Simulation summary

HISS run on AsCaPt (P-6m2, No. 187), V(Ca)⁰ defect (site 2 of 2), 36-atom cell (remark: doubtful) finished: density of states within about 0.4 eV of the Fermi level = 0.355 states/eV per atom